Computed values

[harmonic transition-state theory on RPBE//rev-vdW-DF2] dissociation of adsorbed CH3CH2CH2CH2 into adsorbed CH3CH2CHCH2 and H on Mo(110): log10 of the forward rate constant in s⁻¹ at 200 °C = 10.5, log10 of the forward rate constant in s⁻¹ at 300 °C = 10.9, log10 of the forward rate constant in s⁻¹ at 400 °C = 11.3, log10 of the reverse rate coefficient in s⁻¹ per surface site at 300 °C, for unit coverages of the reacting species = 7.5
[harmonic transition-state theory on RPBE//rev-vdW-DF2] surface step Ru(CH2CHCH2)2* + O* → Ru(CH2CHCH2)* + CH2CHCH2O* on the (0001) face of ruthenium (remark: the path may rise further; a lower path, on which other bonds change too, may exist; the barrier may be far too high, as the path may not begin at the reactant's lowest pose; only an estimate, as no saddle converged): base-10 logarithm of the per-site forward rate constant in s⁻¹ at 200 °C and unit coverages = -1.5, base-10 logarithm of the per-site forward rate constant in s⁻¹ at 300 °C and unit coverages = 1.2, base-10 logarithm of the per-site forward rate constant in s⁻¹ at 400 °C and unit coverages = 3.1, log10 of the reverse rate coefficient in s⁻¹ per surface site at 300 °C, for unit coverages of the reacting species = 3.8
[harmonic transition-state theory on rev-vdW-DF2] the reaction CH* + O* → OH* + C* on Rh(111) (remark: this method missed its lab check on barriers): base-10 logarithm of the per-site forward rate constant in s⁻¹ at 200 °C and unit coverages = -5.3, base-10 logarithm of the per-site forward rate constant in s⁻¹ at 300 °C and unit coverages = -2.0, base-10 logarithm of the per-site forward rate constant in s⁻¹ at 400 °C and unit coverages = 0.3, log10 of the reverse rate coefficient in s⁻¹ per surface site at 300 °C, for unit coverages of the reacting species = 2.6